First-principles data

When palladium selenide (Pd$_{5}$Se$_{2}$) (#15) is calculated with r2SCAN meta-GGA, the theoretical energy gap is 0.00 eV.
We ran SG4 on a (001)-oriented UB$_{2}$C surface (#51) (12.2 Å thick film) (remark: doubtful: it includes the strain energy of another functional's geometry) and found that its E$_{surf}$ is 3.56 J/m².
We ran r2SCAN meta-GGA on a neutral Sc antisite on the Pt site (ScPt) in intermetallic BaSc$_{2}$Pt$_{2}$ (#139) (25-atom simulation cell) and found that its mean outward relaxation of the nearest neighbours around the defect is 0.103 Å and its max. displacement of host atoms is 0.291 Å.
When a neutral Ir vacancy (Vac$_\text{Ir}$) (site 1 of 2) in intermetallic VCrIr$_{6}$ (#187) (24-atom cell, μ$_{i}$ = μ$_{i}$(pure element)) is calculated with optB86b-vdW (remark: doubtful: it includes the strain energy of another functional's geometry), the E$_{f}$ is 2.73 eV.
We ran DFT (PBEsol) on intermetallic AuAg$_{3}$ (#63) and found that its N(E) within ~0.2 eV of E$_{F}$ is 0.311 states/eV per atom.
When Sb2S3 (Pnma) is measured, the band gap is 1.7 eV (antimonite). We ran r2SCANh on stibnite (Sb$_{2}$S$_{3}$) and found that its theoretical largest energy gap near the Fermi level is 1.921 eV and its theoretical energy separation between the highest filled and lowest empty states is 1.921 eV.
When Ba2Cu3AgO4 (C2/m) is calculated with r2SCAN meta-GGA, the E$_{f}$ is -1.48 eV/atom.
We ran DFT (PBEsol) on InAl$_{2}$P$_{2}$Sb (#119) (remark: doubtful) and found that its ⟨ε$_{∞}$⟩ is 10.69 and its n$_{avg}$ (long-wavelength limit, mean over directions) is 3.269.
When intermetallic Sc$_{3}$Pt$_{2}$Al (#71) is calculated with r2SCAN meta-GGA, the volume is 19.0 Å³ per atom.
We ran BLYP on a (100)-oriented Ba$_{2}$YO$_{3}$F surface (#129) (10.8 Å thick film) and found that its E$_{surf}$ is 0.64 J/m².
We ran DFT-LDA on a (100)-oriented RbICl surface (#2) (13.7 Å thick film) and found that its EA is 3.76 eV.
We ran PET-OMat-S (machine-learned potential) on a neutral Cr vacancy (VCr) in tungsten molybdenum chromium carbide (WMoCrC$_{3}$) (#156) (24-atom cell, μ$_{i}$ = μ$_{i}$(pure element)) and found that its E$_{f}$ is 5.44 eV.
When cesium gallium arsenide (Cs$_{3}$GaAs$_{2}$) (#15) is calculated with r2SCAN+D3(BJ) (remark: doubtful: it includes the strain energy of another functional's geometry), the E$_{f}$ is -0.57 eV/atom.
When Ge on the Al site (Ge$_\text{Al}$) in aluminum vanadium oxide (AlVO$_{4}$) (#13) (substitution level 1/4) is calculated with DD-RSH-CAM, the theoretical largest energy gap near the Fermi level is 3.909 eV, the theoretical energy separation between the highest filled and lowest empty states is 3.909 eV, the net spin magnetization integrated over the cell is 1 μ_B and the largest atomic spin magnetic moment is 1.010 μ_B.
When Sc4S4Se (P-1) is calculated with DFT (PBEsol), the N(E) within ~0.4 eV of E$_{F}$ is 0.404 states/eV per atom.
When a sheet of InBi2Te4 (R-3m) (2 layers) is calculated with rVV10, the E$_{vac}$ − E$_{F}$ is 4.93 eV.
We ran DFT (PBEsol) on calcium ruthenium oxide (CaRuO$_{3}$) (#167) and found that its N(E) within ~0.2 eV of E$_{F}$ is 0.796 states/eV per atom, its isotropic shear modulus μ (Hill approximation) is 46.15 GPa, its aggregate Young's modulus Y (VRH) is 126.7 GPa, its elastic stiffness constant C$_{11}$ is 300.1 GPa, its elastic stiffness constant C$_{12}$ is 159.3 GPa and its elastic stiffness constant C$_{13}$ is 110.1 GPa.
When intermetallic Y$_{2}$RuPt$_{3}$Ga$_{4}$ (#115) is calculated with HSE06 hybrid DFT, the N(E) within ~0.4 eV of E$_{F}$ is 0.405 states/eV per atom.
We ran r2SCAN meta-GGA on a neutral Cu vacancy (VCu) in copper nickel iridium sulfide (CuNiIrS$_{4}$) (#74) (28-atom simulation cell) and found that its N(E) within ~0.4 eV of E$_{F}$ is 0.471 states/eV per atom.
When a neutral Ti vacancy (site 2 of 2) in Ti2Se3 (P21/m) (30-atom cell) is calculated with r2SCAN meta-GGA, the N(E) within ~0.4 eV of E$_{F}$ is 0.571 states/eV per atom.
When P on the B site (PB) in cubic BAs (#216) (substitution level 1/27) is calculated with HSE06 hybrid DFT (remark: doubtful: it includes the strain energy of another functional's geometry), the substitutional energy is 3.97 eV.
We ran DFT (PBEsol) on CsRb3Ir2Cl2Br10 (Pmm2) and found that its magnetization M is 0.11 μB per atom.
When the (10-10) surface of MgZn5Se4Te2 (P31m) (18.5 Å film) is calculated with DFT (PBEsol), the EA is 3.84 eV.
When beryllium tin lead antimonide (Be$_{2}$SnPbSb$_{4}$) (#82) is calculated with r2SCAN+D3(BJ) (remark: doubtful: it includes the strain energy of another functional's geometry), the E$_{f}$ is 0.04 eV/atom.
When a neutral Pd vacancy (site 4 of 4) in Pd9Ni2Te (P4/mmm) (24-atom cell, from the pure elements) is calculated with DFT (PBEsol), the E$_{f}$ is 0.92 eV.
We ran HSE06 hybrid DFT on intermetallic HfAuAg (#107) and found that its N(E) within ~0.4 eV of E$_{F}$ is 0.336 states/eV per atom.
We ran optPBE-vdW on intermetallic ScCoZn (#157) and found that its N(E) within ~0.4 eV of E$_{F}$ is 0.749 states/eV per atom.
When a neutral B interstitial in CaLaAuGe (F-43m) (32-atom cell, from the pure elements) is calculated with HSE06 hybrid DFT (remark: doubtful: it includes the strain energy of another functional's geometry), the E$_{f}$ is 2.02 eV.
We ran rev-vdW-DF2 on ordered GaSe$_{0.625}$S$_{0.375}$ (#156) and found that its theoretical largest energy gap near the Fermi level is 0.925 eV and its theoretical energy separation between the highest filled and lowest empty states is 0.925 eV.
When a nanosheet of HfTiSe$_{3}$Te (#6) (2L) is calculated with rVV10, the theoretical energy gap is 0.00 eV.
When the (001) surface of Sn3AsTe2 (C2/m) (19.7 Å film) is calculated with vdW-DF3-opt1 (remark: doubtful: it includes the strain energy of another functional's geometry), the E$_{surf}$ is 0.37 J/m².
We ran WC on a (0001)-oriented intermetallic Rh$_{2}$Pd surface (#164) (6.6 Å thick film) and found that its N(E) within ~0.2 eV of E$_{F}$ is 2.428 states/eV per atom.